| Compound | Space group | Case | Functional | Remark | Density of states N(E) averaged over approximately E_F ± 0.2 eV [states/eV per atom] |
|---|---|---|---|---|---|
| Au5In (110) | P2/m | d_slab = 5.7 Å | WC | doubtful: the cells may differ in a second way, such as a distortion that only some of them made, so their differences needn't come from the stated change | 0.245 |
| LaNiRhSn2 (100) | P4/nmm | d_slab = 6.6 Å | r2SCAN+rVV10 | - | 0.894 |